First-principles data

Cd5BeS3Se3 [P3m1] by MACE-MPA-0 (machine-learned potential) -> volume 26 Å³/atom
K6SbBi [#187] by PET-MAD-S 1.6 (machine-learned potential) -> formation energy -0.6 eV/atom
InGaP2 [P3m1] by GFN1-xTB (tight binding) -> lowest optical phonon at the zone centre (negative if imaginary) 40.66 cm⁻¹
GaAlPBi [#46] by DFT-LDA (remark: doubtful: it includes the strain energy of another functional's geometry) -> formation energy -0.1 eV/atom